Computed values

* amorphous GaZnO_x (Ga/Zn = 2/1), Ga atom (bonded to 4 O at 1.79 to 1.87 Å) (the higher in coupling of 2 such), defect-free, melt-quenched sample 4: DFT-r2SCAN (remark: such values missed their lab check; a learned potential made the glass) quadrupole coupling C_Q of ⁷¹Ga 21.7 MHz, field-gradient asymmetry η 0.41
* amorphous GaZnO_x (Ga/Zn = 1/1), Ga atom (neighbours O at 1.82, 1.83 and 1.93 Å; H at 1.63 Å; nearest metal Ga at 3.05 Å; 1.63 Å from the defect) at an O vacancy holding one H (charge +1; as H on metal; the missing O was bonded to 1 Ga and 2 Zn; nearest metals Ga at 1.7 Å, Zn at 2.0 Å, Zn at 2.2 Å, Zn at 2.9 Å and Zn at 3.8 Å): LAK on r2SCAN geometries (remark: such values missed their lab check; a learned potential made the glass) quadrupole coupling C_Q of ⁷¹Ga 15.4 MHz, field-gradient asymmetry η 0.57
* amorphous Ga2O3, Ga atom (bonded to 5 O; 2.38 Å from the defect) at interstitial H (charge +1; as a hydroxyl; nearest metals Ga at 2.4 Å, Ga at 2.4 Å, Ga at 2.8 Å, Ga at 3.0 Å and Ga at 3.3 Å): LAK on r2SCAN geometries (remark: such values missed their lab check; a learned potential made the glass) quadrupole coupling C_Q of ⁷¹Ga -22.3 MHz
* amorphous In-Ga oxide (In:Ga = 1:2), Ga atom (bonded to 4 O at 1.82 to 1.84 Å), defect-free, quenched sample 8: HSE06 on r2SCAN geometries (remark: such values missed their lab check; a learned potential made the glass) quadrupole coupling C_Q of ⁷¹Ga -9.2 MHz
* amorphous InGaO_x (In/Ga = 1/5), Ga atom (bonded to 4 O at 1.83 to 1.91 Å) (the higher in coupling of 2 such), defect-free, melt-quenched sample 5: HSE06 on r2SCAN geometries (remark: such values missed their lab check; a learned potential made the glass) quadrupole coupling C_Q of ⁷¹Ga 17.5 MHz
* amorphous GaZnO_x (Ga/Zn = 5/1), Ga atom (bonded to 4 O; 2.26 Å from the defect) at interstitial H (charge -1; as a hydroxyl; nearest metals Ga at 2.3 Å, Ga at 2.5 Å, Ga at 2.6 Å, Zn at 2.7 Å and Ga at 2.9 Å): HSE06 on r2SCAN geometries (remark: such values missed their lab check; a learned potential made the glass; metals trap two of the electrons) quadrupole coupling C_Q of ⁷¹Ga 10.3 MHz
* amorphous In-Ga-Zn oxide (In:Ga:Zn = 1:4:1), Ga atom (bonded to 5 O; 3.23 Å from the defect) at an O vacancy (charge +2; the missing O was bonded to 1 In, 1 Ga and 1 Zn; nearest metals Ga at 2.4 Å, Zn at 2.6 Å, In at 2.6 Å, Ga at 2.8 Å and Ga at 2.9 Å): LAK on r2SCAN geometries (remark: such values missed their lab check; a learned potential made the glass) quadrupole coupling C_Q of ⁷¹Ga 12.5 MHz